Cu3Fe2Ni5 (P4/mmm)
functional: DFT-PBE
magnetization M: 0.8 Bohr magnetons per atom

Sr2RuNbO6 (P4/mmm), at 1.5 GPa
functional: DFT-PBEsol
remark: doubtful
magnetization M: 0.1 Bohr magnetons per atom